First-principles data

Q: What does r2SCAN+SOC give for hcp tin (remark: doubtful: it includes the strain energy of another functional's geometry)?
A: The energy relative to the diamond structure is 233.8 meV/atom.

Task: estimate the DFT (r2SCAN) result for monoclinic ordered Sr2CaSn0.5Ge0.5Se4 in C2/m.
Answer: volume 28.4 Å³ per atom

Q: What does PET-OMAD-S (machine-learned potential) give for Zr3TiAs4 in P3m1?
A: The formation energy is -1.16 eV per atom.

Q: What does B1WC give for orthorhombic SnTe4Zr in Cmc21?
A: The calculated smallest direct gap is 0.956 eV.

Q: What does DFT (r2SCAN) give for rhombohedral Cu3NbSeTe3 in R3m?
A: The elastic constant C13 is 18.88 GPa, the elastic constant C33 is 60.21 GPa, the elastic constant C44 is 23.53 GPa, the Poisson's ratio (Hill average) is 0.227, the longitudinal speed of sound in a polycrystal is 3.330 km/s and the transverse speed of sound in a polycrystal is 1.979 km/s.

Q: What does MACE-MPA-0 (machine-learned potential) give for trigonal ordered In0.5Sc0.5BN2 in P3m1 (remark: without LO-TO splitting)?
A: The highest zone-center phonon frequency is 1105 cm⁻¹.

Q: What does DFT (PBEsol) give for orthorhombic AlCo8NbTi2 in Fmmm (under biaxial strain of +2% in the (001) plane, other dimensions fixed)?
A: The density of states within about 0.4 eV of the Fermi level is 1.125 states/eV per atom, the energy relative to the unstrained cell is 14.08 meV/atom and the mean in-plane stress, positive in tension is 9.207 GPa.

Task: estimate the DFT (PBEsol) result for ScGa2Al2 in I4/mmm.
Answer: elastic constant C11 94.63 GPa, elastic constant C12 97.70 GPa, elastic constant C13 57.02 GPa, elastic constant C33 139.0 GPa and elastic constant C44 -7.17 GPa

Q: What does DFT-LDA give for monoclinic ReS2Te2W in Cm (at p = 6 GPa)?
A: The density of states within about 0.4 eV of the Fermi level is 0.210 states/eV per atom.

Q: What does DFT (PBEsol) give for Ni8As2P in C2/m?
A: The density of states within about 0.4 eV of the Fermi level is 0.570 states/eV per atom.

Task: estimate the DFT (PBEsol) result for cubic AsCs2F6Rb in Fm-3m.
Answer: calculated smallest direct gap 4.486 eV

Q: What does DFT (r2SCAN) give for trigonal zinc sulfide (ZnS) in P3m1?
A: The lattice constant a is 3.809 Å, the lattice constant c is 31.12 Å, the density is 4.138 g/cm³, the mean distance to the nearest neighbour is 2.333 Å, the shortest distance from S to its first shell of neighbours is 2.332 Å and the longest distance from S to its first shell of neighbours is 2.338 Å.
As measured, ZnS (wurtzite 2H, P63mc) has a density of 4.09 g/cm³ (X-ray density).

Q: What does HSE12 give for rhombohedral KScTe2 in R-3m (using the RbScTe2 cell parameters)?
A: The calculated smallest direct gap is 2.515 eV.

Task: estimate the DFT (r2SCAN) result for chalcopyrite cadmium tin arsenide in I-42d (-1% strain applied along the [100] axis).
Answer: calculated band gap 0.00 eV
Measurements on unstrained CdSnAs2 (chalcopyrite, I-42d) find a band gap of 0.26 eV (0 K).

Task: estimate the DFT (r2SCAN) result for rhombohedral Al4Ga2InN7 in R3m.
Answer: formation energy -1.10 eV per atom

Task: estimate the OFR2 result for TiCoPtAl in F-43m.
Answer: formation energy -0.81 eV per atom

Task: estimate the AM05 result for tetragonal AlMn2Pt in P4/mmm (remark: not the ground state).
Answer: net magnetic moment 1.27 μB per atom

Task: estimate the PBEsol+SOC result for orthorhombic CrRu3 in Pmmn.
Answer: density of states within about 0.2 eV of the Fermi level 0.994 states/eV per atom

Q: What does hybrid DFT (HSE06) give for tetragonal CrHfN in P4/nmm (-1% strain applied along the [001] axis)?
A: The calculated band gap is 0.00 eV.

Q: What does hybrid DFT (HSE06) give for orthorhombic BeSeTe3Zn3 in Amm2?
A: The mean electron effective mass is 0.16 electron masses.

Task: estimate the DFT (PBEsol) result for tetragonal Be2Mg3SSe4 in I-4m2.
Answer: elastic constant C33 96.83 GPa, elastic constant C44 21.70 GPa, Poisson's ratio (Hill average) 0.337, longitudinal speed of sound in a polycrystal 5.142 km/s, transverse speed of sound in a polycrystal 2.547 km/s and elastic Debye temperature 306.5 K

Task: estimate the SOGGA11 result for orthorhombic GaIr2Mn2SiTi2 in C222 (parallel spin alignment).
Answer: volume 13.7 Å³ per atom

Task: estimate the DFT (r2SCAN) result for trigonal C2In2NbZr3 in P3m1.
Answer: elastic constant C33 234.7 GPa, elastic constant C44 89.72 GPa, Poisson's ratio (Hill average) 0.232, longitudinal speed of sound in a polycrystal 5.832 km/s, transverse speed of sound in a polycrystal 3.443 km/s and elastic Debye temperature 435.9 K

Q: What does optB88-vdW give for monoclinic InSb2Se4 in C2/m (C2/m ordering, 40% unlike pairs)?
A: The calculated band gap is 0.00 eV.

Q: What does BEEF-vdW give for trigonal C5MoSn4 in P3m1?
A: The volume is 15.9 Å³ per atom.

Q: What does hybrid DFT (HSE06) give for tetragonal InMg5Ni in P4/mmm?
A: The density of states within about 0.2 eV of the Fermi level is 0.304 states/eV per atom.

Q: What does DFT-LDA give for tetragonal ordered W0.5Mo0.5Ni in P4/mmm?
A: The density of states within about 0.2 eV of the Fermi level is 1.020 states/eV per atom.

Q: What does DFT (r2SCAN) give for hexagonal ordered Ta0.5Nb0.5Co2 in P-6m2?
A: The calculated band gap is 0.00 eV.

Task: estimate the PBE0 result for monoclinic HgPbSe3Sn in P21/m.
Answer: calculated smallest direct gap 1.651 eV

Task: estimate the RPA@r2SCAN result for rhombohedral Hf2MgN in R3m.
Answer: formation energy -0.82 eV per atom

Q: What does vdW-DF2 give for orthorhombic C3Pb3Si2 in Fmm2?
A: The volume is 23.0 Å³ per atom.

Q: What does DFT (PBEsol) give for hexagonal MoPd5 in P-62m?
A: The lowest optical phonon at the zone centre (negative if imaginary) is 111.5 cm⁻¹.